First-principles data

Calculations on ordered NiGa0.25Al0.75 (P6/mmm, No. 191) with DFT (r2SCAN) yield a formation energy of -0.5 eV per atom.

Calculations on VRe2N2 (P6_3/mmc, No. 194) with DFT (r2SCAN) yield a formation energy of -0.6 eV per atom.

Calculations on half-Heusler MnCoSb (F-43m) with DFT (r2SCAN) yield a formation energy of -0.1 eV per atom.

With DFT (r2SCAN), we obtain for Nb8W7Si3B6 (I4/mcm, No. 140) a formation energy of -0.6 eV per atom.

With DFT (r2SCAN), we obtain for La2Ni2Br (P-6m2, No. 187) a formation energy of -0.9 eV per atom.

Calculations on Ni23Ge6Se4 (C222, No. 21) with r2SCAN+rVV10 yield a formation energy of -0.2 eV per atom.

With DFT (r2SCAN), we obtain for Co5Ga (P4/mmm, No. 123) a formation energy of 0.0 eV per atom.

Calculations on Zr3Nb2Ga3 (P6_3/mcm, No. 193) with DFT (r2SCAN) yield a formation energy of -0.6 eV per atom.

With DFT (r2SCAN), we obtain for Ti7Pd11In2 (P4/mmm, No. 123) a formation energy of -0.6 eV per atom.

With r2SCAN+rVV10, we obtain for Cd4Al6Te13 (I-43m, No. 217) a formation energy of -0.4 eV per atom.

With r2SCANh, we obtain for Bi3AlO6 (P2_1, No. 4) a formation energy of -1.7 eV per atom.

With r2SCAN+rVV10, we obtain for CuBTe (Fm-3) a formation energy of 0.2 eV per atom.

With DFT (r2SCAN), we obtain for BaSr2Fe2N4 (P-1) a formation energy of -0.7 eV per atom.

Calculations on CeThO4 (I41/amd) with hybrid DFT (HSE06) yield a formation energy of -3.7 eV per atom.

Calculations on Nb3Mo3Hg (P4/nmm) with DFT (r2SCAN) yield a formation energy of 0.0 eV per atom.

Calculations on KThPt4 (R-3m, No. 166) with DFT (r2SCAN) yield a formation energy of -0.8 eV per atom.

Calculations on Co9Ga8Sn2 (P4/mmm, No. 123) with DFT (r2SCAN) yield a formation energy of -0.1 eV per atom.

With hybrid DFT (HSE06), we obtain for chalcopyrite MgSiAs2 a formation energy of -0.4 eV per atom.

Calculations on Sc6HfZr2N6 (P-31m, No. 162) with r2SCAN+rVV10 yield a formation energy of -1.8 eV per atom.

When V2C (phase not stated) is measured, the formation enthalpy is -147.5 kJ/mol (298 K). With DFT (r2SCAN), we obtain for V2C (P-31m, No. 162) a formation energy of -0.6 eV per atom.

Calculations on Na2GeSe3 (P2_1/c, No. 14) with r2SCAN+rVV10 yield a formation energy of -0.9 eV per atom.

With DFT (r2SCAN), we obtain for CaMgPO3N (Pnma) a formation energy of -2.5 eV per atom.

With DFT-PBEsol, we obtain for Na3Ga3Te2O12 (Ia-3d, No. 230) a formation energy of -1.6 eV per atom.

With DFT-PBEsol, we obtain for Hf3Tl2GaB3 (P321, No. 150) a formation energy of -0.6 eV per atom.

Calculations on RbBaZrTaO6 (Cmcm, No. 63) with DFT (r2SCAN) yield a formation energy of -3.2 eV per atom.

Calculations on alpha-Bi with r2SCAN+rVV10 yield a formation energy of 0.0 eV per atom.

With r2SCAN+rVV10, we obtain for Na4Ag2MnCl8 (C2/m, No. 12) a formation energy of -1.6 eV per atom.

With DFT (r2SCAN), we obtain for AlSbO4 (P-421m) a formation energy of -2.3 eV per atom.

With r2SCAN+rVV10, we obtain for Sc6S7 (P-3, No. 147) a formation energy of -2.2 eV per atom.

With B3LYP, we obtain for Zn8Be8Ge15WN32 (P-4, No. 81) a formation energy of -0.3 eV per atom.

With hybrid DFT (HSE06), we obtain for LaZnAsO (R-3m, No. 166) a formation energy of -2.0 eV per atom.

Calculations on Cs2BeTi3O8 (P2_1, No. 4) with DFT (r2SCAN) yield a formation energy of -3.0 eV per atom.